DFT results

Crystal, Space group, Functional, Remark, Result
tetragonal BeCd3S4, "I-42m, #121", r2SCAN, without LO-TO splitting, highest zone-center phonon frequency 484 cm-1
hexagonal Cu3Si, "P63/mmc, #194", r2SCAN, -, ratio of the second-greatest to the greatest of the three principal plasma energies 0.92; share of sunlight that a flat surface absorbs 31 %; transmittance of daylight through a film 10 nm thick 27 %; plasmonic quality −ε1/ε2 at 633 nm 0.00; reflectance at 633 nm 41 %; contrast of the reflectance between polarisations at 633 nm 17 points